DFT results

N on O's site with added H near the interface of amorphous SiO2 on amorphous InGaZnO4 (model 2), 3.5 Å into the amorphous InGaZnO4 from interface 2 | r²SCAN (remark: one site in one model; a metastable level in HSE06; the glass itself may hold the carrier; the passivant doesn't stay bonded at the defect; the same calculation in HSE06 missed its lab check) | thermodynamic charge-state transition energy (+1/0) measured from the valence band top of amorphous InGaZnO4 0.13 eV
an O vacancy near the interface of amorphous Al2O3 on amorphous InGaZnO4, 0.4 Å into the amorphous Al2O3 from interface 2 | TASK (remark: one site in one model; one charge is only metastable; the defect moves or rebonds away from this site; an unsure charge correction; a lower structure may be missing; the same calculation in HSE06 missed its lab check) | thermodynamic charge-state transition energy (+2/+1) measured from the valence band top of amorphous InGaZnO4 4.74 eV
interstitial O near the interface of amorphous HfO2 on amorphous InGaZnO4, 0.8 Å into the amorphous HfO2 from interface 2, bonded to 1 Hf + 1 In + 1 O at charge 0, bonded to 3 Hf + 1 In at charge -2 | HSE06 (remark: one site in one model; not converged with the cell's size; this method missed its lab check) | thermodynamic charge-state transition energy (0/-2) measured from the valence band top of amorphous InGaZnO4 2.22 eV | trap depth below the conduction band of amorphous InGaZnO4, 0/-2 transition 0.40 eV | thermodynamic charge-state transition energy (0/-2) measured from the valence band top of amorphous HfO2 1.71 eV | trap depth below the conduction band of amorphous HfO2, 0/-2 transition 3.84 eV